DFT results

V_In close to the interface of Al2O3 and In-terminated InP(001), 6.5 Å into the InP from interface 1, the upper cation-terminated (001) face of InP against Al2O3, at a site bonded to 4 P by hybrid DFT (HSE06) (remark: one site in one model; the defect moves or rebonds away from this site; not converged with the cell's size; this method missed its lab check) => Fermi level position above the InP VBM where the stable charge state changes between +1 and -3 1.16 eV, conduction band minimum of InP minus the (+1/-3) charge transition level 0.16 eV, (+1/-3) charge transition level above the a-Al2O3 VBM 2.94 eV, separation between the amorphous Al2O3 conduction-band edge and the +1/-3 trap level, EC − Et 2.50 eV
•In≡P2O dangling bond with an added F, near the HfO2/InP(001) interface with In termination, 1.0 Å into the InP from interface 2, the lower cation-terminated (001) face of InP against HfO2 by DFT (r2SCAN) (remark: one site in one model; one charge is only metastable; a lower structure may be missing; the passivant also bonds to other atoms; its depth differs with its charge; the same calculation in HSE06 missed its lab check) => Fermi level position above the InP VBM where the stable charge state changes between +1 and 0 -0.79 eV